Calculated properties

hexagonal MoCo3 (P-6m2), (11-21)-oriented surface | DFT-r2SCAN | specific surface energy 2.1 J m⁻²
ScPt2In2 (Pmmn), (100) surface | r2SCAN+rVV10 | specific surface energy 1.3 J m⁻²
monoclinic Sr2Ag3In (Cm), (31-2)-oriented surface | DFT-r2SCAN | specific surface energy 0.6 J m⁻²
D019 WIr3 (P6_3/mmc), (10-10)-oriented surface | DFT-r2SCAN | specific surface energy 3.1 J m⁻²
orthorhombic VO (Pmmn), (101)-oriented surface | DFT-r2SCAN | specific surface energy 1.4 J m⁻²
LiGdMo2O8 (I-4), (123) surface | r2SCAN+U (remark: perhaps lowered by a distortion) | specific surface energy 0.7 J m⁻²
tetragonal Ti3Si (P4_2/n), (211)-oriented surface | DFT-PBEsol | specific surface energy 2.3 J m⁻²
monoclinic RbSm(CO3)2 (C2/c), (110)-oriented surface | r2SCAN+rVV10 | specific surface energy 0.6 J m⁻²
hexagonal SrAgGe (P-6m2), (10-12)-oriented surface | DFT-r2SCAN (remark: perhaps lowered by a distortion) | specific surface energy 0.6 J m⁻²
Ba7Bi3O2 (I4/mmm), (103) surface | DFT-r2SCAN | specific surface energy 0.4 J m⁻²
orthorhombic Cu13Al3 (Amm2), (100)-oriented surface | DFT-r2SCAN | specific surface energy 1.6 J m⁻²
tetragonal AgHg2GaSe4 (I-42m), (101)-oriented surface | DFT-r2SCAN (remark: perhaps lowered by a distortion) | specific surface energy 0.2 J m⁻²
monoclinic Zn3SeS2 (Cc), (010)-oriented surface | DFT-r2SCAN | specific surface energy 0.5 J m⁻²
monoclinic HfTa3N6 (P2_1/m), (30-1)-oriented surface | DFT-r2SCAN | specific surface energy 1.1 J m⁻²
Pb4SnS5 (I4/mmm), (114) surface | DFT-r2SCAN | specific surface energy 0.3 J m⁻²
monoclinic As4S4 (C2/c), (20-1)-oriented surface | r2SCAN+rVV10 | specific surface energy 0.2 J m⁻²
hexagonal Ni2P, (10-10)-oriented surface, no spin | DFT-r2SCAN | specific surface energy 1.3 J m⁻²
tetragonal CuHg2BSe4 (I-4), (100)-oriented surface | DFT-r2SCAN | specific surface energy 0.3 J m⁻²
cubic Ni4SnSb12 (Im-3), (110)-oriented surface, no spin | DFT-r2SCAN | specific surface energy 0.4 J m⁻²
YPtIn (P-62m), (11-21) surface | DFT-r2SCAN | specific surface energy 1.2 J m⁻²
TiPdGe (P-62m), (11-21) surface | DFT-r2SCAN | specific surface energy 1.6 J m⁻²
DyPSe4 (P-1), (01-1) surface | DFT-r2SCAN | specific surface energy 0.1 J m⁻²
cubic LiTiPd6 (Fm-3m), (110)-oriented surface | DFT-r2SCAN | specific surface energy 1.7 J m⁻²
monoclinic Ag2HgSnTe2Se2 (C2), (110)-oriented surface | r2SCAN+rVV10 (remark: perhaps lowered by a distortion) | specific surface energy 0.3 J m⁻²